Computed values

SrCuMgF<sub>6</sub> [C2/c] was studied in r2SCAN+U, where its enthalpy of formation equals -3.3 eV/atom. Ti<sub>2</sub>VO<sub>4</sub> [Fdd2] was studied in r2SCAN+U shifted to the HSE06 gap, where its refractive index along the a axis at 589 nm equals 2.95, its b-axis refractive index at 589 nm equals 2.73 and its index of refraction for c-polarized light (589 nm) equals 2.87. Within r²SCAN, Zr<sub>2</sub>RuB<sub>6</sub> [Pbam] is found to have an enthalpy of formation of -0.8 eV/atom. Within r2SCAN+rVV10, KTh<sub>2</sub>Se<sub>6</sub> [Immm] is found to have an avg. Bader charge (K) of 0.83 e, an avg. Bader charge (Th) of 2.23 e and an avg. Bader charge (Se) of -0.88 e. BaAg<sub>2</sub>SiTeS<sub>3</sub> [Cm] was studied in r2SCAN+rVV10, where its silicon electric field gradient (V<sub>zz</sub>) equals 1.62 ×10²¹ V/m², its quadrupole asymmetry parameter for silicon equals 0.50, its tellurium electric field gradient (V<sub>zz</sub>) equals 32.8 ×10²¹ V/m² and its quadrupole asymmetry parameter for tellurium equals 0.83. Within r²SCAN, Sc<sub>3</sub>AlO<sub>6</sub> [Cmc2<sub>1</sub>] is found to have a modulus of rigidity (G) of 75.8 GPa, an elastic modulus (E) of 199 GPa, a negative ratio of transverse to axial strain of 0.31, a ρ<sub>calc</sub> of 3.94 g/cm3, a modulus of hydrostatic compression of 174 GPa and a universal anisotropic index of 1.3. Within r²SCAN, Ag<sub>2</sub>Au<sub>3</sub>Al<sub>2</sub> [C2/m] is found to have an enthalpy of formation of -0.2 eV/atom. Cs<sub>2</sub>LiLaI<sub>6</sub> [P-3m1] was studied in r2SCAN+rVV10, where its avg. Bader charge (Cs) equals 0.86 e, its avg. Bader charge (Li) equals 0.90 e, its avg. Bader charge (La) equals 1.83 e and its avg. Bader charge (I) equals -0.74 e. Within r²SCAN, NaPbO(AsO<sub>4</sub>) [C2/c] is found to have a V/N of 14 A^3/atom. Within HSE, C<sub>15</sub>H<sub>9</sub>NO<sub>6</sub> [P-1] is found to have a calculated E<sub>g</sub>^dir of 2.57 eV and a calculated band gap including spin-orbit coupling of 2.57 eV. BaP<sub>5</sub> [P2<sub>1</sub>/m] was studied in HSE, where its calculated E<sub>g</sub> equals 0.0 eV. KMoCl6 [Cm] was studied in r2SCAN+U+rVV10, where its minimum Mo–Cl interatomic distance equals 2.29 Å and its minimum K–Cl interatomic distance equals 3.31 Å. Ta4Pt5Ge5 [I-4] was studied in r2SCAN shifted to the HSE06 gap, where its refractive index at 589 nm (E ⊥ c) equals 5.19 and its index of refraction for c-polarized light (589 nm) equals 5.13. Te3Br [P-1] was studied in r2SCAN+rVV10, where its Te 5s orbital occupancy per atom equals 1.9, its centroid of the occupied Te 5s PDOS (E<sub>VBM</sub> = 0) equals -11.30 eV, its Te 5p orbital occupancy per atom equals 3.8, its centroid of the occupied Te 5p PDOS (E<sub>VBM</sub> = 0) equals -3.10 eV, its Br 4p orbital occupancy per atom equals 5.5 and its centroid of the occupied Br 4p PDOS (E<sub>VBM</sub> = 0) equals -2.27 eV. Within r2SCAN+rVV10, Nb<sub>3</sub>SBr<sub>7</sub> [P3m1] is found to have a niobium electric field gradient (V<sub>zz</sub>) of -10.4 ×10²¹ V/m², a quadrupole asymmetry parameter for niobium of 0.00, a magnitude of the Nb quadrupole coupling constant of 80.5 MHz, a highest Nb NQR frequency of 13.4 MHz, a sulfur electric field gradient (V<sub>zz</sub>) of -2.10 ×10²¹ V/m² and a quadrupole asymmetry parameter for sulfur of 0.00. Within r²SCAN, CaY<sub>4</sub> [I4/m] is found to have a fractional change in magnetic moment per fractional change in volume of 0.39 and a modulus of hydrostatic compression of 33.6 GPa.